Within DFT-r2SCAN, tetragonal Cu1 Pd2 V1 (space group #119) is found to have a cell length a of 3.708 Å, a unit cell dimension c of 8.003 Å, a theoretical density of 9.880 g cm⁻³ and an average nearest-neighbor distance ⟨dNN⟩ of 2.622 Å.